Simulation summary

BaMg2 (C2/c) by PBEsol => density of states within about 0.4 eV of the Fermi level 0.940 states/eV per atom
InBi4Se7 (P-3m1, No. 164), -2% biaxial strain parallel to (0001) by r²SCAN+D3(BJ) (remark: doubtful: the average over energy may be far from the value at the Fermi level itself, and can even change the other way) => density of states within about 0.4 eV of the Fermi level 0.225 states/eV per atom
Y6Ga3O2 (I4/mmm) by r2SCAN => density of states within about 0.4 eV of the Fermi level 0.353 states/eV per atom, shear modulus (Hill average) 41.75 GPa, Young's modulus (Hill average) 106.3 GPa, elastic constant C11 138.0 GPa, elastic constant C12 61.01 GPa, elastic constant C13 42.98 GPa
ordered Sn3Te0.5Se0.5 (Pmm2, No. 25) by PBEsol (remark: doubtful) => density of states within about 0.4 eV of the Fermi level 0.410 states/eV per atom
NbNi2Al8 (Immm, No. 71), +4.5% biaxial strain parallel to (100) by HSE06 => density of states within about 0.4 eV of the Fermi level 0.231 states/eV per atom, energy relative to the unstrained cell 34.03 meV/atom, mean in-plane stress, positive in tension 7.666 GPa
spinel ZnTi2O4 by BEEF-vdW (remark: doubtful: the cells may be in different spin or electronic states, so their differences needn't come from the stated change) => density of states within about 0.4 eV of the Fermi level 0.637 states/eV per atom
NbMo2SiC4 (P3m1, No. 156), P3m1-type order, 30% pairs of dissimilar atoms by AM05 => density of states within about 0.4 eV of the Fermi level 0.538 states/eV per atom
VHf3S4Te4 (P3m1) by mBEEF (remark: doubtful: the cell's symmetry or starting geometry may have kept it from a lower structure) => density of states within about 0.4 eV of the Fermi level 0.309 states/eV per atom, spin polarisation near the Fermi level 34.16 %, largest spin moment on one atom 1.750 μB
Co5Si (Cmmm), spins alternating (100) planes by MGGAC => density of states within about 0.4 eV of the Fermi level 0.953 states/eV per atom, largest spin moment on one atom 1.418 μB
CoAg6Al (P4/mmm, No. 123) by PBEsol (remark: not the ground state; doubtful) => density of states within about 0.4 eV of the Fermi level 0.624 states/eV per atom
Au3InSb2 (Cmcm), +2% uniaxial strain along [100], other dimensions held by WC => density of states within about 0.4 eV of the Fermi level 0.382 states/eV per atom
Sn3Cd3Se2Te4 (Cm, No. 8) by r²SCAN+rVV10 => density of states within about 0.4 eV of the Fermi level 0.166 states/eV per atom
Ta7Au6 (R-3m) by LDA => density of states within about 0.4 eV of the Fermi level 0.821 states/eV per atom
ZrCoGe (Pnma, No. 62) by PBEsol => density of states within about 0.4 eV of the Fermi level 0.722 states/eV per atom
RuRh2In3 (I4/mmm), I4/mmm order with 56% unlike pairs by HLE17 (remark: doubtful: the average over energy may be far from the value at the Fermi level itself, and can even change the other way) => density of states within about 0.4 eV of the Fermi level 0.325 states/eV per atom
LaCoNb2O7Br (P4/mmm, No. 123), +1.5% biaxial strain parallel to (001) by TASK => density of states within about 0.4 eV of the Fermi level 0.246 states/eV per atom, spin polarisation near the Fermi level -95.13 %, largest spin moment on one atom 2.694 μB
Sc3IrRhGe (I4/mmm, No. 139) by PBEsol => density of states within about 0.4 eV of the Fermi level 0.425 states/eV per atom
Mn13Co2 (C2/m, No. 12) by r2SCAN (remark: doubtful) => density of states within about 0.4 eV of the Fermi level 0.743 states/eV per atom, spin polarisation near the Fermi level -14.93 %, largest spin moment on one atom 3.886 μB
Zr2TiPtSe8 (P2/m, No. 10), pressure: 2 GPa by rev-vdW-DF2 => density of states within about 0.4 eV of the Fermi level 0.284 states/eV per atom
InPd4BiSb2 (Cm, No. 8), Imm2 ordering by LDA => density of states within about 0.4 eV of the Fermi level 0.472 states/eV per atom
TaMo3S5Te3 (P3m1, No. 156) by r²SCAN+D3(BJ) => density of states within about 0.4 eV of the Fermi level 0.212 states/eV per atom
V6Ru7 (R-3m, No. 166), -1.5% [0001] uniaxial strain by PBEsol => density of states within about 0.4 eV of the Fermi level 1.114 states/eV per atom, energy relative to the unstrained cell 3.181 meV/atom, uniaxial stress, positive in tension -4.476 GPa
strontium molybdate(IV) (SrMoO3) (Imma, No. 74) by HSE06 => density of states within about 0.4 eV of the Fermi level 0.304 states/eV per atom
InGa2Se4 (Pm, No. 6), with the lattice vectors of InGa2S4 by LDA => density of states within about 0.4 eV of the Fermi level 0.172 states/eV per atom
TaNi2Al2Ge (I4/mmm, No. 139) by PBEsol => density of states within about 0.4 eV of the Fermi level 0.332 states/eV per atom
Y2Pt4PbGa (P-31m, No. 162) by PBEsol => density of states within about 0.4 eV of the Fermi level 0.474 states/eV per atom, energy relative to the P-3m1 order -20.41 meV/atom
W2Ir3Ru3 (P-3m1, No. 164) by LDA => density of states within about 0.4 eV of the Fermi level 0.568 states/eV per atom
RuInO4 (P21/c, No. 14), +3% biaxial strain parallel to (001) by r2SCAN (remark: doubtful: the average over energy may be far from the value at the Fermi level itself, and can even change the other way) => density of states within about 0.4 eV of the Fermi level 0.185 states/eV per atom
SrCa2CuSi2O8 (P-3m1, No. 164) by PBEsol => density of states within about 0.4 eV of the Fermi level 0.182 states/eV per atom, spin polarisation near the Fermi level -96.17 %, largest spin moment on one atom 0.687 μB
Mo2V2STe7 (P3m1), +0.5% uniaxial strain along [0001] by TASK => density of states within about 0.4 eV of the Fermi level 0.329 states/eV per atom, spin polarisation near the Fermi level 23.37 %, largest spin moment on one atom 1.649 μB
lacunar spinel Nb4GaS8 by WC => density of states within about 0.4 eV of the Fermi level 0.509 states/eV per atom
ScNi2Si3 (I4/mmm, No. 139), +2% [100] uniaxial strain by r2SCAN => density of states within about 0.4 eV of the Fermi level 0.461 states/eV per atom, energy relative to the unstrained cell 3.080 meV/atom, uniaxial stress, positive in tension 3.631 GPa